Calculated properties

Within vdW-DF2, Ni6Y2B (space group Fm-3m) is found to have a V/N of 14 A^3/atom.

Ti2FeCoAl8 (space group I4/mmm) was studied in WC, where its magnetization M equals 0.1 μ_B/atom.

1T-vanadium disulfide (space group P-3m1) (+1.12% shear, axes [11-20] and [0001]) was studied in PBEsol+SOC, where its D(E) averaged from about 0.2 eV below to about 0.2 eV above EF equals 0.620 states/eV per atom, its largest atomic spin magnetic moment equals 0.539 Bohr magnetons and its maximum on-site orbital magnetic moment (absolute value) equals 0.006 Bohr magnetons.

YZrZnCd (space group I4/mmm) was studied in vdW-DF-cx, where its D(E) averaged from about 0.2 eV below to about 0.2 eV above EF equals 0.949 states/eV per atom.

Within DFT (r2SCAN), AgLi3Cl4 (space group I-42m) is found to have a mass per unit volume of 2.572 g/cm3, an average nearest-neighbour interatomic distance of 2.392 angstrom, a cell length a of 5.621 angstrom, a c lattice constant of 11.05 angstrom and a mean bond length between the Cl site and its 4 nearest neighbours of 2.424 angstrom.

Within PET-MAD-S 1.6 (machine-learned potential), CuGeAsSe (space group R3m) is found to have a polycrystalline shear modulus in the Voigt-Reuss-Hill approximation of 30.83 GPa, an E_Hill of 80.03 GPa, an elastic stiffness constant C11 of 110.3 GPa, an elastic stiffness constant C12 of 48.36 GPa, an elastic stiffness constant C13 of 36.70 GPa and an elastic stiffness constant C33 of 131.0 GPa.

Within vdW-DF-C09, AgLaBaS3 (space group Cmcm) (under uniaxial strain of +3% in the [001] direction, other dimensions fixed) is found to have a strain energy per atom of 6.527 meV per atom and a uniaxial stress (tension positive) of 2.627 GPa.

ThNa2Sb2 (space group P-3m1) was studied in hybrid DFT (HSE06), where its theoretical Eg equals 1.3 eV.

In2Au2MgNa (space group P-3m1) was studied in hybrid DFT (HSE06), where its B0 equals 54 GPa.

Rh3CoSi8 (space group P422) was studied in vdW-DF3-opt1, where its V/N equals 14 A^3/atom.

Within DFT (PBEsol), LiIrS2 (space group P-3m1) is found to have a static dielectric constant κ of 16.

In2Cu8PdNi (space group Immm) was studied in DFT (r2SCAN), where its mean separation ⟨d⟩ between nickel and its 14 closest neighbors equals 2.678 angstrom.

Al2Rh3La (space group P6/mmm) was studied in DFT (PBEsol), where its theoretical Eg equals 0.0 eV.

VHf3C2Si2 (space group P3m1) was studied in PET-OMat-S (machine-learned potential), where its frequency of the lowest Γ-point optical mode (negative values denote imaginary frequencies) equals 70.21 cm⁻¹.

Within DFT (r2SCAN), GaAg2Sr (space group R-3m) is found to have a D(E) averaged from about 0.2 eV below to about 0.2 eV above EF of 0.464 states/eV per atom, a Fermi velocity averaged over the Fermi surface of 7.027 10⁵ m/s, a polycrystalline shear modulus in the Voigt-Reuss-Hill approximation of 22.00 GPa, an E_Hill of 57.13 GPa, a Hill-averaged Poisson ratio of 0.298 and a polycrystalline P-wave velocity of 3.475 km/s.

Within PET-OMat-S+D3(BJ) (machine-learned potential), PtSnS3Te (space group Pm) (remark: doubtful: it relaxed to a cell whose proportions differ from the given one's by over 8%) is found to have a V/N of 22 A^3/atom.

AlGaTi (space group P-6m2) was studied in hybrid DFT (HSE06) (remark: doubtful: it includes the strain energy of another functional's geometry), where its ΔHf equals -0.3 eV per atom.

Within LDA (VWN), LuHI (space group R-3m) is found to have a theoretical Eg of 0.0 eV.

AgCuSc2S4 (space group I-42m) was studied in HISS, where its theoretical direct band gap equals 2.944 eV and its harmonic mean of the directional hole effective masses equals 1.315 m_e.

Within DFT (r2SCAN), MgIn5O8 (space group F-43m) is found to have a D(E) averaged from about 0.4 eV below to about 0.4 eV above EF of 0.078 states/eV per atom and a highest phonon frequency at q = 0 for the cell used in the calculation of 530.4 cm⁻¹.

Within SCAN+rVV10, Pd3Au (space group I4/mmm) (-0.75% biaxial strain in the (100) plane) is found to have a D(E) averaged from about 0.2 eV below to about 0.2 eV above EF of 1.462 states/eV per atom, a Fermi velocity averaged over the Fermi surface of 2.543 10⁵ m/s, a strain energy per atom of 0.445 meV per atom and a mean in-plane normal stress in the tension-positive convention of -0.771 GPa.

NiSc3 (space group Immm) was studied in r²SCAN+rVV10, where its V/N equals 20 A^3/atom.

Within SG4, Ga4V2Zr (space group I4/mmm) is found to have a V/N of 15 A^3/atom.

Within DFT (r2SCAN), Al5AsSb4 (space group R3m) (+1.5% shear, axes [0001] and [11-20]) is found to have a frequency of the lowest Γ-point optical mode (negative values denote imaginary frequencies) of 40.34 cm⁻¹.